Computed values

Crystal  Space group  System  Functional  Result
YRh2  Fd-3m  neutral Y vacancy, Y-rich  r2SCAN  unrelaxed formation energy 3.91 eV; change of net moment 0.0 μB
MoO5Te  P2_1/c, no. 14  -  r2SCAN+rVV10  volume 13 Å³ per atom